Computed values

Within r2SCAN, MnPd4Zn3 in Pmmm is found to have a slope of ln(magnetic moment) vs. ln(volume) of 0.13 and a bulk modulus (K) of 154 GPa. K2NaCu2Br6 in C2/m was studied in r2SCAN+rVV10, where its cell volume per atom equals 30.2 Å³/atom. BaAu2GeSeS3 in P1 was studied in r2SCAN+rVV10, where its mean net atomic charge of Ba from Bader analysis equals 1.55 e, its mean net atomic charge of Au from Bader analysis equals 0.05 e, its mean net atomic charge of Ge from Bader analysis equals 1.29 e, its mean net atomic charge of Se from Bader analysis equals -0.62 e and its mean net atomic charge of S from Bader analysis equals -0.78 e. Within r2SCAN, Ca4Rh in I4_1/amd is found to have a heat of formation of -0.25 eV per atom. Within r2SCAN, CsLaO2 in P63/mmc is found to have an effective mass of holes in the a–b plane of 2.6 m_0 and a hole eff. mass (c direction) of 2.7 m_0. Within r2SCAN, Th2B2C3 in Pnnm is found to have a resistivity–mean free path product along the worst axis of 124 ×10⁻¹⁶ Ω m². Within r2SCAN, MnPd3Al4 in P4/mmm is found to have a net spin moment of 0.00 μB per atom. Within r2SCAN+rVV10, KBa2USe5 in Immm is found to have an avg. Bader vol. (K) of 26.5 Å³, an avg. Bader vol. (Ba) of 29.4 Å³, an avg. Bader vol. (U) of 19.0 Å³ and an avg. Bader vol. (Se) of 41.9 Å³. Within r2SCAN, Ba6Au3In in P2_1/m is found to have an avg. Bader vol. (Ba) of 36.7 Å³, an avg. Bader vol. (Au) of 50.1 Å³ and an avg. Bader vol. (In) of 62.4 Å³. Zr2Fe3Al in P6_3/mmc was studied in r2SCAN, where its slope of ln(magnetic moment) vs. ln(volume) equals 1.44 and its bulk modulus (K) equals 128 GPa. Within r2SCAN, Y8NSe3S3 in R-3m is found to have an ε1 at 633 nm of -5.5 and an imaginary part of the dielectric function at 633 nm of 10. Within r2SCAN+U, Na5CoF8 in Cmmm is found to have a Nv at 300 K of 1.2e+21 cm⁻³, a splitting between the top valence band and the next same-spin band of 0.12 eV and a magnitude of the VBM offset between spin channels of 0.06 eV. YbAl2C2 in P-3m1 was studied in r2SCAN, where its μ_0M_s equals 0.025 T and its spin polarisation P(EF) equals -82 %. Within r2SCAN+rVV10 shifted to the HSE06 gap, CrTeBr in P3m1 is found to have a long-wavelength index of refraction of 2.76, a high-frequency dielectric constant of 7.61, a refractive index at 589 nm of 3.33, a zero-frequency electronic birefringence Δn(0) of 0.352, a birefringence (λ = 589 nm) of 0.495 and a direct-transition absorption onset at α = 1 × 10⁴ cm⁻¹ of 2.24 eV. La5Sb4S in Immm was studied in r2SCAN+rVV10, where its C11 equals 107 GPa, its C12 equals 17.1 GPa, its C13 equals 60.2 GPa, its C22 equals 149 GPa, its C23 equals 16.5 GPa and its C33 equals 107 GPa. Hf3CoRu2 in P4/mmm was studied in r2SCAN, where its slope of ln(magnetic moment) vs. ln(volume) equals 1.81 and its bulk modulus (K) equals 185 GPa. Within r2SCAN, MnAu6Zn8 in R-3 is found to have a density of states at the Fermi energy of 0.32 per eV per atom. Cr2MoO8 in Cmm2 was studied in r2SCAN+U+rVV10, where its largest sphere-integrated spin magnetisation equals 0.78 Bohr magnetons and its relative energy of the lowest-lying non-altermagnetic spin structure (lowest altermagnet taken as zero) equals -8.1 meV per magnetic atom. Within r2SCAN+rVV10, Y6P2Te3Se in C2/m is found to have an electric field gradient (EFG) Vzz at phosphorus nuclei of 0.28 ×10²¹ V/m², an asymmetry parameter η of the P EFG tensor of 0.98, an electric field gradient (EFG) Vzz at selenium nuclei of -1.22 ×10²¹ V/m² and an asymmetry parameter η of the Se EFG tensor of 0.88. Within r2SCAN, ZrCo4Sn in F-43m is found to have a mean Co spin magnetic moment including the spin polarization it induces of 1.5 Bohr magnetons. Within r2SCAN, Sr3Ga2Ge4 in C2/m is found to have a reflectivity at 450 nm of 43 %, a reflectivity at 550 nm of 40 %, a reflectivity at 633 nm of 37 % and a reflectivity at 650 nm of 36 %. Li2Mo(PO4)2 in Cc was studied in HSE06, where its computed minimum direct band gap equals 1.90 eV. Within r2SCAN+rVV10, PdPtTe4 in P2/m is found to have an avg. Bader vol. (Pd) of 18.5 Å³, an avg. Bader vol. (Pt) of 20.9 Å³ and an avg. Bader vol. (Te) of 27.2 Å³. Within r2SCAN, Ba7Al13 in P-3m1 is found to have a density of states at the Fermi energy of 0.37 per eV per atom. K3Pu2Cl8 in Cmmm was studied in HSE06, where its computed energy gap for one spin direction equals 5.79 eV. Within r2SCAN, Rb2Mg(SO4)2·6H2O in P21/c is found to have a heat of formation of -1.50 eV per atom. Within r2SCAN+U, Mn2Fe3Cr(PO4)6 in P1 is found to have a C11 of 181 GPa, a C12 of 114 GPa, a C13 of 92.9 GPa, a C22 of 207 GPa, a C23 of 102 GPa and a C33 of 213 GPa. HgMn4S8 in P-1 was studied in r2SCAN+rVV10, where its computed energy band gap equals 0.00 eV. Within r2SCAN, Ti3FeN in Cmcm is found to have a net spin moment of 0.00 μB per atom. Within r2SCAN+U, FeIn2TiO6 in P1 is found to have an n-type DOS effective mass of 0.41 m_0, an electron effective density of states (Nc) at 300 K of 6.7e+18 cm⁻³, a splitting between the lowest CB and the next like-spin CB of 0.31 eV, a hole DOS mass mdh of 34 m_0, a Nv at 300 K of 5e+21 cm⁻³ and a splitting between the top valence band and the next same-spin band of 1.14 eV. Within r2SCAN, Ni9AlB8 in Cmcm is found to have a minimum B–B interatomic distance of 1.72 Å, a nearest-neighbour Ni–B distance of 2.06 Å and a nearest-neighbour Ni–Al distance of 2.43 Å. Within r2SCAN+rVV10, CaBi3S6 in P2_1/m is found to have an electron occupation of the 6s subshell per bismuth atom of 1.9, a bismuth 6s band centre (filled states only, Fermi level at zero) of -10.02 eV, an electron occupation of the 6p subshell per bismuth atom of 2.2, an electron occupation of the 3p subshell per sulfur atom of 4.8 and a sulfur 3p band centre (filled states only, Fermi level at zero) of -2.13 eV.